{"compound": "ZrTiMoIr", "space_group": "F-43m, no. 216", "system": "titanium-site hafnium (HfTi), 1 out of 8", "method": "HSE06 hybrid DFT", "density of states within about 0.4 eV of the Fermi level [states/eV per atom]": 0.584}
{"compound": "K3Pt2O4", "space_group": "Cmcm, no. 63", "system": "neutral vacant platinum site (VPt) (site 2 of 2), 36-atom supercell, referenced to the pure elements", "method": "BEEF-vdW", "remark": "doubtful: it includes the strain energy of another functional's geometry", "formation energy [eV]": 1.74}
{"compound": "Fe3C", "space_group": "R-3c", "system": "B substituting for C, 1 in 8", "method": "r2SCAN meta-GGA", "density of states within about 0.4 eV of the Fermi level [states/eV per atom]": 0.558, "spin polarisation near the Fermi level [%]": -49.92, "net spin moment of the cell [μB]": 54.3, "largest spin moment on one atom [μB]": 2.395}
{"compound": "AgAlSe2O8", "space_group": "C2/m", "method": "MACE-MPA-0 (machine-learned potential)", "formation energy [eV/atom]": -1.21}